Simulation summary

At the DFT (r2SCAN) level, Ru replacing Ca in tetragonal CaO₄W (space group No. 88) (1 out of 8) shows a net spin magnetization integrated over the cell of 4 μB and a maximum site-projected spin moment of 3.200 μB. According to DFT (LDA), monoclinic GaLa₂Ni₂ (space group No. 15) has an electronic DOS in a window of about ±0.4 eV centered on the Fermi energy of 0.766 states/eV per atom. At the DFT-PBEsol level, In replacing Mo in orthorhombic CaMoO₃ (space group No. 62) (1 out of 8) shows an electronic DOS in a window of about ±0.4 eV centered on the Fermi energy of 0.442 states/eV per atom. According to PET-OMAD-S (machine-learned potential), tetragonal Ag₂ClI (space group No. 122) has a ΔHf of -0.35 eV/atom.